Calculated properties

Within optB88-vdW, the copper sulfide CuS (space group No. 131) (+1.6% uniaxial deformation along [100], cell otherwise fixed) is found to have a DOS within ~0.2 eV of E_F of 0.411 states/eV per atom, a ⟨v_F⟩ of 5.905 10⁵ m/s, an energy difference ΔE with respect to the unstrained lattice of 1.509 meV/atom and a uniaxial tensile stress (negative in compression) of 1.608 GPa.
Within PBEsol, intermetallic W2Co2CuAl3 (space group No. 47) (P = 4 GPa) is found to have a DOS within ~0.2 eV of E_F of 0.756 states/eV per atom.
Within SCAN, Mn3Fe3GaBi (space group P-6m2) (-3% uniaxial strain along [0001]) is found to have a DOS within ~0.2 eV of E_F of 0.710 states/eV per atom, a spin polarization near the Fermi level of -11.74 % and a maximum site-projected spin moment of 2.446 μB.
Within PBE, intermetallic NiFe (space group No. 129) (relaxed from P4/nmm) is found to have a DOS within ~0.2 eV of E_F of 0.888 states/eV per atom, a ⟨v_F⟩ of 3.093 10⁵ m/s, a spin polarization near the Fermi level of -43.75 % and a maximum site-projected spin moment of 2.528 μB. When Fe0.5Ni0.5 (alloy, Fm-3m) is measured, the ordered moment is 2.54 μB (single crystal, for Fe, 300 K, disordered, neutron scattering).
MoAg (space group Pm-3m) was studied in RPBE, where its DOS within ~0.2 eV of E_F equals 1.444 states/eV per atom and its ⟨v_F⟩ equals 3.773 10⁵ m/s.
Within WC, VNiSi (space group F-43m) (on the lattice of TaNiSi) is found to have a DOS within ~0.2 eV of E_F of 1.409 states/eV per atom, a ⟨v_F⟩ of 1.163 10⁵ m/s, a spin polarization near the Fermi level of 88.34 % and a maximum site-projected spin moment of 0.850 μB.
the silver palladium lead oxide Ag2PdPbO4 (space group No. 119) (P = 4.5 GPa) was studied in r2SCAN, where its DOS within ~0.2 eV of E_F equals 0.398 states/eV per atom.
Within PBEsol, Si2CGe (space group No. 31) ((001) plane strained biaxially by +1.5%) is found to have a DOS within ~0.2 eV of E_F of 0.124 states/eV per atom, an energy difference ΔE with respect to the unstrained lattice of 4.124 meV/atom and a mean in-plane stress σ_∥ (positive = tensile) of 3.042 GPa.